{"formula": "H6Sr2Tc", "sg": "Fm-3m", "xc": "r²SCAN", "average partial charge on strontium by Bader partitioning [e]": 1.50, "average partial charge on technetium by Bader partitioning [e]": 0.42, "average partial charge on hydrogen by Bader partitioning [e]": -0.57}
{"formula": "V2Ni3B2", "sg": "Cmmm", "xc": "r²SCAN", "average partial charge on vanadium by Bader partitioning [e]": 1.26, "average partial charge on nickel by Bader partitioning [e]": -0.26, "average partial charge on boron by Bader partitioning [e]": -0.87}
{"formula": "AuCSc2", "sg": "P63/mmc", "xc": "r²SCAN", "average partial charge on scandium by Bader partitioning [e]": 1.68, "average partial charge on gold by Bader partitioning [e]": -1.16, "average partial charge on carbon by Bader partitioning [e]": -2.21}
{"formula": "BHf3Sn", "sg": "Cmcm", "xc": "r²SCAN", "average partial charge on hafnium by Bader partitioning [e]": 1.31, "average partial charge on tin by Bader partitioning [e]": -1.62, "average partial charge on boron by Bader partitioning [e]": -2.30}
{"formula": "TiZn5", "sg": "Immm", "xc": "r²SCAN", "average partial charge on titanium by Bader partitioning [e]": 1.22, "average partial charge on zinc by Bader partitioning [e]": -0.24}
{"formula": "Ba4OP2", "sg": "I4/mmm", "xc": "r2SCAN+rVV10", "average partial charge on barium by Bader partitioning [e]": 1.34, "average partial charge on phosphorus by Bader partitioning [e]": -1.95, "average partial charge on oxygen by Bader partitioning [e]": -1.47}
{"formula": "K2O12P4Pb", "sg": "I-4", "xc": "r²SCAN", "average partial charge on potassium by Bader partitioning [e]": 0.90, "average partial charge on lead by Bader partitioning [e]": 1.58, "average partial charge on phosphorus by Bader partitioning [e]": 3.85, "average partial charge on oxygen by Bader partitioning [e]": -1.57}
{"formula": "ClK2O2", "sg": "I4/mmm", "xc": "r²SCAN", "average partial charge on potassium by Bader partitioning [e]": 0.86, "average partial charge on chlorine by Bader partitioning [e]": -0.83, "average partial charge on oxygen by Bader partitioning [e]": -0.45}
{"formula": "Pd2RhSi", "sg": "Fmmm", "xc": "r²SCAN", "average partial charge on palladium by Bader partitioning [e]": -0.30, "average partial charge on rhodium by Bader partitioning [e]": -0.46, "average partial charge on silicon by Bader partitioning [e]": 1.05}
{"formula": "AlNi2O7Sr2Y", "sg": "Ima2", "xc": "r2SCAN+U", "average partial charge on strontium by Bader partitioning [e]": 1.60, "average partial charge on yttrium by Bader partitioning [e]": 2.23, "average partial charge on nickel by Bader partitioning [e]": 1.22, "average partial charge on aluminum by Bader partitioning [e]": 2.55, "average partial charge on oxygen by Bader partitioning [e]": -1.49}
{"formula": "K2AcBiTe4", "sg": "P2/m", "xc": "r2SCAN+rVV10", "average partial charge on potassium by Bader partitioning [e]": 0.80, "average partial charge on bismuth by Bader partitioning [e]": 0.91, "average partial charge on actinium by Bader partitioning [e]": 1.91, "average partial charge on tellurium by Bader partitioning [e]": -1.10}
{"formula": "C8H16Cl2N2OPtS", "sg": "P-1", "xc": "r2SCAN+rVV10", "average partial charge on nitrogen by Bader partitioning [e]": -1.34, "average partial charge on hydrogen by Bader partitioning [e]": 0.06, "average partial charge on platinum by Bader partitioning [e]": 0.64, "average partial charge on carbon by Bader partitioning [e]": 0.26, "average partial charge on oxygen by Bader partitioning [e]": -1.34, "average partial charge on sulfur by Bader partitioning [e]": 1.43}
{"formula": "BaGaIr2P", "sg": "I4mm", "xc": "r²SCAN", "average partial charge on barium by Bader partitioning [e]": 1.31, "average partial charge on iridium by Bader partitioning [e]": -0.62, "average partial charge on gallium by Bader partitioning [e]": 0.16, "average partial charge on phosphorus by Bader partitioning [e]": -0.24}
{"formula": "Rb2TcBr6", "sg": "Fm-3m", "xc": "r2SCAN+rVV10", "average partial charge on rubidium by Bader partitioning [e]": 0.87, "average partial charge on technetium by Bader partitioning [e]": 1.43, "average partial charge on bromine by Bader partitioning [e]": -0.53}
{"formula": "CoF9K3Mg2", "sg": "P-3m1", "xc": "r2SCAN+U", "average partial charge on potassium by Bader partitioning [e]": 0.89, "average partial charge on magnesium by Bader partitioning [e]": 1.79, "average partial charge on cobalt by Bader partitioning [e]": 1.54, "average partial charge on fluorine by Bader partitioning [e]": -0.87}
{"formula": "CrK2S4", "sg": "Pnma", "xc": "r2SCAN+rVV10", "average partial charge on potassium by Bader partitioning [e]": 0.84, "average partial charge on chromium by Bader partitioning [e]": 1.35, "average partial charge on sulfur by Bader partitioning [e]": -0.76}